Computed values

Q: What does r²SCAN on HSE06 geometries give for K substituting for Zn in wurtzite ZnO (charge 0, spin 1/2, about Cs symmetry, nucleus: Zn with 4 O at 1.95 to 1.98 Å, 4.67 Å from the atom with the most spin, mean of 2 alike)?
A: The ∫(ρ↑ − ρ↓) dV over the atom's Voronoi cell is 0.005 electrons.

Q: What does rev-vdW-DF2 give for the reaction 3 Ni(CO)4(g) + Al(CH3)3(g) → Ni3Al(s) + 12 CO(g) + 3 CH3(g) (remark: this method missed its lab check, putting depositions too far uphill)?
A: The electronic energy of reaction is 12.16 eV, the reaction free energy at 200 °C with each gas at 1 bar is 4.23 eV, the reaction free energy at 300 °C with each gas at 1 bar is 2.75 eV and the reaction free energy at 400 °C with each gas at 1 bar is 1.29 eV.

Q: What does RPBE ΔSCF on r²SCAN+rVV10 geometries give for a Cl atom (bonded to 3 Rh of the surface) of the adsorbed product of the step MoOCl4 → MoOCl3* + Cl* on uncovered (111) face of rhodium (coverage = 1.01/nm2) (remark: its lab check passed, but had no case like this; the product may have lower forms)?
A: The Cl 2p3/2 core-level binding energy (CLBE, Fermi-level reference, aligned to one measured peak) is 198.58 eV.

Q: What does ωB97M-V/C-PCM//B3LYP-D4 give for the aqueous cleavage of the Ti-O bond of Ti(OH)3-OTi(OH)3 (a cluster model of TiO2) by water (4 further explicit waters, in pure water, hydrolysis) (remark: this method missed its lab check; the metal has fewer neighbors than in many solids, so may react far more easily than its film; the metal may hold too few waters; ωB97M-V's barriers on metals are below measured ones; forms with a further bridge, which can be much lower, were left out)?
A: The largest free energy barrier at 25 °C measured from the reactants or any preceding minimum is 50.8 kJ/mol and the log10 of the Eyring rate constant per bond (s⁻¹) in pure water at 25 °C is 3.9.

Q: What does PBEsol at r²SCAN's lattice give for B on Si's site next to a vacancy of Si in zinc-blende SiGe in F-43m (an ordered alloy, charge 0, Cs symmetry, local vibrational mode: the highest of 3) (remark: the cell may be too small; may depend on the cell's size and k-points)?
A: The vibrational frequency in the harmonic approximation is 563 cm^-1.

Q: What does rev-vdW-DF2 give for an ordered monolayer of the thiol C8H18S (R-SH → RS* + H*, R = octyl, H* on a surface anion) on unpassivated (110) face of rutile-structured GeO2 (Γ = 4.2 molecules nm⁻², 3/cell) (remark: this kind of calculation missed its lab check; sensitive to the slab's thickness; such changes were mostly too negative; not every molecule is bonded to the surface; protons moved, so the layer isn't quite the equation's product)?
A: The Φ_coated − Φ_uncoated (step in E_vac at zero band bending) is -1.73 eV.

Q: What does DFT (r2SCAN) give for Be_i in amorphous Ta4N5 (geometry-optimized from the largest cavities, site average) (remark: not checked against measurements; a learned potential made the glass; an estimate, as the glass settled further at some sites)?
A: The formation energy in the Be-rich limit (bulk Be reference) is -0.32 eV.

Q: What does PBE0-D3(BJ)//ωB97X-D3(BJ) give for the gas-phase ion-pair formation e⁻ + La(OH)(OEt)2 → La(OEt)2⁺ + OH⁻ + e⁻ (remark: not checked against measurements)?
A: The thermochemical threshold at 0 K is 8.13 eV.

Task: estimate the PBEsol on rescaled r²SCAN geometries result for (10-10) cleavage through a layer of substitutional C on N sites in TaN in P-6m2 (WC-type, 1/4 C per primitive surface cell (2.95 per nm²), neutral, cleavage plane between layers spaced 1.70 Å, one side N-terminated, the other Ta-terminated) (remark: not checked against measurements; may be of another magnetic state; the guest affects this cut only indirectly).
Answer: W_sep(with C) − W_sep(pure) per C atom for rigid cleavage -0.56 eV, maximum traction under rigid separation (estimated at the r2SCAN peak-traction opening) 57.5 GPa and relative change in maximum cleavage stress with respect to the pristine crystal, estimated at the separation where the r²SCAN traction peaks -8.6 %

Q: What does r²SCAN+rVV10 on rescaled rev-vdW-DF2 geometries give for As substituting for one Al atom in the outermost atomic layer of Al-terminated NiAl(100) (remark: the same calculation in rev-vdW-DF2 missed its lab check on pure metals; metastable, as the impurity lies lower away from the site; reference state: run without spin, though it may be magnetic)?
A: The segregation energy relative to the equivalent site 5.7 Å below the surface (negative if this site is favored) is -1.88 eV.

Task: estimate the r²SCAN ΔSCF on r²SCAN+rVV10 geometries result for a Si atom (in F2Si; bonded to 2 F, and to Cl and Si of the surface) of reacted SiF2 (turned into ClF2Si (with Cl from the slab, on Si)) on chlorine-passivated Si(100)-2×1 surface with a single Cl on every dimer atom (coverage = 0.85/nm2) (remark: not checked against measurements; other products may be lower).
Answer: Si 2p3/2 XPS peak shift in binding energy, referenced to Si with 2 bonded F neighbours in SiF2 vapour -2.13 eV, initial-state component of the Si 2p3/2 binding energy shift with respect to Si coordinated by 2 F atoms in gaseous SiF2 1.03 eV and Si 2p3/2 core-level shift minus its initial-state part, relative to Si bonded to 2 F in gas-phase SiF2 -3.16 eV

Q: What does optB86b-vdW on r²SCAN geometries give for Cd substituting for Ta in Ta4N5 in I4/m (remark: not checked against measurements)?
A: The dissolution energy of Cd with elemental bulk Cd and Ta as reference states is 4.97 eV.

Q: What does DFT-PBEsol give for the band of the O-H stretch of OH bonded to Ga (one mode per cell) at the reacting site after the step O-SiH2(NHtBu)* + H2O → O-SiH2(OH)* + tBuNH2 (earlier: SiH2(NHtBu)2 binds at O-H and loses NHtBu as tBuNH2) on OH-terminated amorphous InGaZnO4 (6.9 OH nm⁻²) (lateral cell size 1.2 nm²) (remark: one small patch, and a learned potential made the glass; the product may have lower forms)?
A: The mean bond distance of the stretching bonds is 0.973 Å.

Q: What does HSE06 ΔSCF on r²SCAN+rVV10 geometries give for an O atom (bonded to C, and to Hf of the surface) of intact adsorbed acetone on F-terminated m-HfO2(-111) (18.3 F nm⁻²) (coverage = 0.76/nm2) (remark: its lab check passed, but had no case like this; the surface is metastable, as it has a lower form; a bond of the surface opens)?
A: The binding energy E_b of the oxygen 1s level with respect to the vacuum level of the surface without adsorbates (calibrated to one measured line) is 539.46 eV and the O 1s CLS relative to the substrate component is 1.51 eV.

Q: What does DFT (r2SCAN) give for Zr substituting for Al adjacent to O substituting for N in wurtzite AlN (ground-state configuration in each charge state) (remark: the spin is unsure; not checked against measurements)?
A: The V_rel (q = 0) is 9.3 Å³, the formation energy sensitivity to equibiaxial tensile strain in the (001) plane for the defect with charge 0, ∂E_form/∂ε is -259 meV/%, the strain derivative of the defect formation energy for uniaxial stress along [100] (tensile strain positive), charge state 0, minimum over defect orientations is -113 meV/% and the maximum ∂E_form/∂ε over orientations, uniaxial tension along [100] with lateral relaxation, charge state 0 is -52 meV/%.

Q: What does PBEsol at r²SCAN's lattice give for N on O's site next to Zn on In's site in bixbyite In2O3 in Ia-3 (charge -1, C1 symmetry, local vibrational mode: the only one, mainly a stretch of In-N) (remark: its lab check passed, but had no case like this)?
A: The vibrational frequency in the harmonic approximation is 646 cm^-1.

Task: estimate the DD-PBE0 on r²SCAN+rVV10 geometries result for Zr-alloyed PbTiO3 perovskite with 1 Zr on the Ti sublattice per 8 formula units (unstressed P4mm structure) (remark: not checked against measurements; functionals give different forms of the perovskite cell).
Answer: calculated bandgap energy 2.86 eV

Task: estimate the rev-vdW-DF2 result for an ordered monolayer of the aminosilane C10H12F5NSi (O-H* + R-SiMe2(NMe2) → O-SiMe2R* + HNMe2, R = pentafluorophenyl) on (0001) face of α-quartz (SiO2) carrying 9.7 geminal silanol groups per square nanometre (Γ = 3.25 molecules nm⁻², 2/cell) (remark: includes a rearrangement of the surface).
Answer: average number of bonds to the surface 1 per molecule and mean d(Si_mol–O_surf) 1.69 Å

Task: estimate the DFT (r2SCAN) result for In on C's site in Ta2C in P-3m1 (rich limits set by the pure elements or spontaneous vacancies, ignoring other compounds) (remark: not checked against measurements).
Answer: In impurity formation energy in the Ta-rich limit, referenced to bulk In 7.77 eV and In impurity formation energy in the C-rich limit, referenced to bulk In 9.97 eV

Task: estimate the PBEsol on r²SCAN geometries result for Mg interstitial in amorphous SiOCN with an H content of 11% (charge +2, Fermi level at the gap centre, ⟨lowest-energy site⟩ averaged over the simulation cells) (remark: not checked against measurements; the glass is a bond-switching model).
Answer: formation energy in the Mg-rich limit (bulk Mg reference) 0.53 eV and solution energy referenced to the isolated Mg atom -1.19 eV

Q: What does rev-vdW-DF2 give for the reaction Cu(hfac)(vtms)* → Cu(hfac)* + vtms* on Al-terminated θ-CuAl2(001) precovered with 1.6 CH3CH(CH2)CH3 per nm² (1.83 nm² cell, hfac: hexafluoroacetylacetonate, vtms: vinyltrimethylsilane, SiC5H12) (remark: the layer has a lower arrangement that the search missed; the barrier may be too high, as the path starts above the reactants' lowest state; the saddle has no imaginary mode on a rigid slab; the layer rearranges into a lower form than its reference)?
A: The Cu-C separation at the saddle point for the dissociating bond is 4.02 Å, the transition-state net Bader charge of the adsorbate is -3.25 e and the ZPE correction to the forward barrier is -0.04 eV.

Q: What does PW6B95-D3(BJ)//ωB97X-D3(BJ) give for the addition reaction CrO2Cl2 + NH3 → Cr(NH2O)(OH)Cl2 in the gas phase (remark: not checked against measurements; part of the path wasn't followed, so the barrier may be higher)?
A: The enthalpy change from the isolated reactants to the transition state of step 2 of 2 on the S = 1 surface at 298 K is 8.8 kJ/mol.

Task: estimate the B3LYP-D4/C-PCM result for the transition state in the aqueous cleavage of the Ge-H bond of Ge(SiH3)3-H (a cluster model of SiGe) by acid hydrolysis with H3O⁺ (3 further explicit waters, etchant at 1 mol/L, direct path with no adduct; at this point: Ge-O forms, Ge-H breaks and H transfer).
Answer: Ge–H(leaving group) distance 1.825 Å, imaginary frequency magnitude 521 cm^-1, d(Ge–O) of the forming bond 2.379 Å and angle between the incoming and leaving groups at the reaction center 174 degrees

Q: What does HSE06 on r²SCAN geometries give for an In atom (bonded to 5 O; 3.81 Å from the defect) at an O vacancy (charge +2; the missing O was bonded to 3 Ga; nearest metals Ga at 2.2 Å, Ga at 2.2 Å, Ga at 2.8 Å, Ga at 2.9 Å and Ga at 3.5 Å) in amorphous oxide of In and Ga in the atomic ratio 1:1 (remark: such values missed their lab check, which had only other elements; a learned potential made the glass; the sign means little, as η is near 1)?
A: The quadrupole coupling constant C_Q of ¹¹⁵In is 243 MHz.